DFT results

r²SCAN run on added Rh atom in a-TiO2, charge state q = +3, arithmetic mean over cells (remark: not checked against measurements; a learned potential made the glass) finished: energy barrier to migrate 10 Å from the most stable site = 3.26 eV
HSE06 on r2SCAN geometries run on added Rh atom in a-MgSiO3, charge state q = 0, arithmetic mean over cells (remark: not checked against measurements; a learned potential made the glass) finished: energy barrier to migrate 10 Å from the most stable site = 1.85 eV
r2SCAN+rVV10 on r2SCAN geometries run on an extra Cd atom in porous organosilicate glass (SiCOH) with two methyl groups to three Si, charge 0, mean over cells (remark: not checked against measurements; the glass is a bond-switching model) finished: energy barrier to migrate 10 Å from the most stable site = 0.13 eV
DD-PBE0 on r2SCAN geometries run on added Co atom in a-La2Hf2O7, charge state q = +2, arithmetic mean over cells (remark: not checked against measurements; a learned potential made the glass) finished: energy barrier to migrate 10 Å from the most stable site = 2.13 eV
r²SCAN run on extra Sb atom in amorphous hydrogenated SiC (SiC:H) containing 42% H, charge state q = 0, arithmetic mean over cells (remark: not checked against measurements; the glass is a bond-switching model; a lower path may be missing) finished: energy barrier to migrate 10 Å from the most stable site = 3.04 eV
PBEsol on r2SCAN geometries run on single Al interstitial in borosilicate glass containing four B per 15 Si atoms, charge state q = +1, arithmetic mean over cells (remark: not checked against measurements; the glass is a bond-switching model) finished: energy barrier to migrate 10 Å from the most stable site = 2.22 eV
DD-PBE0 on r2SCAN geometries run on added Ir atom in a-Si2N2O, charge state q = 0, arithmetic mean over cells (remark: not checked against measurements; a learned potential made the glass; the guest binds to a flaw of the glass in some cells) finished: energy barrier to migrate 10 Å from the most stable site = 3.62 eV
r2SCAN+rVV10 on r2SCAN geometries run on added Ni atom in a-MgAl2O4, charge state q = 0, arithmetic mean over cells (remark: not checked against measurements; a learned potential made the glass) finished: energy barrier to migrate 10 Å from the most stable site = 2.34 eV
PBEsol on r2SCAN geometries run on extra Ag atom in amorphous hydrogenated SiC (SiC:H) containing 42% H, charge state q = 0, arithmetic mean over cells (remark: not checked against measurements; the glass is a bond-switching model; charge or spin leaves the guest in some cells) finished: energy barrier to migrate 10 Å from the most stable site = 1.15 eV